Simulation summary

We ran transition-state theory on r2SCAN+rVV10 on the reaction Ge-H* + HfCl4 → Ge-HfCl3* + HCl (ligand exchange on a hydrogen-ended surface) on Ge(100)-2×1 with both atoms of every dimer capped by a single H (slab model with a 1.28 nm² lateral cell) (remark: not checked against measurements; the products lie above the transition state) and found that its log10(rate/s⁻¹) per free site from the gas at 1 Torr, 100 °C is -11.3, its log10(rate/s⁻¹) per free site from the gas at 1 Torr, 200 °C is -8.6, its log10(rate/s⁻¹) per free site from the gas at 1 Torr, 300 °C is -6.7, its log10(rate/s⁻¹) per free site from the gas at 1 Torr, 400 °C is -5.4, its log10 k (s⁻¹) for barrier crossing from the adsorbed state, 100 °C is -6.4 and its log10 k (s⁻¹) for barrier crossing from the adsorbed state, 200 °C is -2.3.

We ran transition-state theory on ωB97M-V//r2SCAN+rVV10 with a CCSD(T) cluster correction on the reaction SiH4(g) + Cl* → SiH3* + HCl(g) (exchange with a surface group; the two bonds swap partners) at a surface Si atom that is rebonded to a step on Cl-covered Si(001)-2×1 with rebonded SB steps (slab model with a 4.73 nm² lateral cell) (remark: not checked against measurements) and found that its log10(rate/s⁻¹) per free site from the gas at 1 Torr, 400 °C is -9.9, its log10(rate/s⁻¹) per free site from the gas at 1 Torr, 600 °C is -6.8, its log10(rate/s⁻¹) per free site from the gas at 1 Torr, 800 °C is -4.8, its log10(rate/s⁻¹) per free site from the gas at 1 Torr, 1000 °C is -3.4, its log10 k (s⁻¹) for barrier crossing from the adsorbed state, 400 °C is -2.7 and its log10 k (s⁻¹) for barrier crossing from the adsorbed state, 600 °C is 0.7.

When the etch step F2(g) → F (on a further Ge) + F (on its neighbour Ge and a further Ge), with the surface's Ge-Ge parted (the first reaction of F2 near the Si-Ge back bond of (*Ge)(*Si)SiF2; once the site has reacted with 1 F2) on Si₀.₅Ge₀.₅(100)-(2×1), with one F on each dimer atom (site with one Si initially bonded to two F (1.59, 1.59 Å), one Si (2.34 Å) and one Ge (2.38 Å), cell area 1.22 nm²) is calculated with transition-state theory on rev-vdW-DF2//r2SCAN+rVV10 (remark: r2SCAN+rVV10 missed its lab check on barriers; another bond may react more easily; one random arrangement of the alloy; the saddle may be that of another motion), the log10(rate/s⁻¹) per free site, from the gas at 1 Torr and 25 °C is 4.1, the log10(rate/s⁻¹) per free site, from the gas at 1 Torr and 250 °C is 3.7 and the log10(rate/s⁻¹) per free site, from the gas at 1 Torr and 600 °C is 3.7.

We ran transition-state theory on RPBE//r2SCAN+rVV10 on the reaction O-H* + SiHCl3 → O-SiHCl2* + HCl (first ligand exchange) on amorphous SiO2 with 4.1 OH per nm² (1.45 nm² cell) (remark: r2SCAN+rVV10 missed its lab check on barriers; one patch of a glass that a learned potential made) and found that its log10(rate/s⁻¹) per free site from the gas at 1 Torr, 100 °C is -16.4, its log10(rate/s⁻¹) per free site from the gas at 1 Torr, 200 °C is -12.9, its log10(rate/s⁻¹) per free site from the gas at 1 Torr, 300 °C is -10.6 and its log10(rate/s⁻¹) per free site from the gas at 1 Torr, 400 °C is -8.9.

When the etch step (*N)2SiF2 + NH3(g) → (*N)SiF2(NH2) + *NH (NH3 breaking the Si-N back bond; once the site has reacted with 1 HF; the site also has a dative bond to *NH2) on β-Si3N4(0001) with 6.0 NH2 and 6.0 NH per nm² (1.50 nm² cell) is calculated with transition-state theory on HSE06-D3(BJ)//r2SCAN+rVV10 (remark: r2SCAN+rVV10 missed its lab check on barriers), the log10(rate/s⁻¹) per free site, from the gas at 1 Torr and 25 °C is -17.2, the log10(rate/s⁻¹) per free site, from the gas at 1 Torr and 250 °C is -9.2, the log10(rate/s⁻¹) per free site, from the gas at 1 Torr and 600 °C is -4.8, the log10 k (k in s⁻¹) at 25 °C, starting from the adsorbed state is -13.6, the log10 k (k in s⁻¹) at 250 °C, starting from the adsorbed state is -3.0 and the log10 k (k in s⁻¹) at 600 °C, starting from the adsorbed state is 2.6.